- Li2PtIn8 (P4/mmm): r²SCAN net magnetization 0.00 μB/atom
- SrSi7P10 (P1): r²SCAN net magnetization 0.00 μB/atom
- NbB (R-3m): r²SCAN net magnetization 0.00 μB/atom
- Al4SiC4 (P63mc): r²SCAN+rVV10 net magnetization 0.00 μB/atom